Calculated properties

We ran PBEsol, with HSE06's band energies on Sc₂SeS₂ (Immm, No. 71) (carriers: holes) and found that its hole mobility from full matrix elements, along the best axis is 190 cm²/(V s), its weighted hole mobility, the mobility times the density-of-states mass to the power 3/2 is 35 cm²/(V s), its momentum relaxation time of holes is 29 fs, its size of the Seebeck coefficient with 10¹⁸ holes per cm³, by that model is 340 μV/K, its acoustic phonons' share of the holes' resistance, to the nearest 5% is 0.00 % and its holes' density-of-states mass on HSE06's bands is 0.44 mₑ. When LuAgTe₂ (P3m1, No. 156) (carriers: holes) is calculated with PBEsol, with HSE06's band energies, the hole mobility from full matrix elements, along the best axis is 210 cm²/(V s), the hole mobility in the basal plane, where the crystal is tetragonal, trigonal or hexagonal is 210 cm²/(V s), the hole mobility along c, where the crystal is tetragonal, trigonal or hexagonal is 120 cm²/(V s), the weighted hole mobility, the mobility times the density-of-states mass to the power 3/2 is 29 cm²/(V s), the momentum relaxation time of holes is 29 fs and the size of the Seebeck coefficient with 10¹⁸ holes per cm³, by that model is 320 μV/K.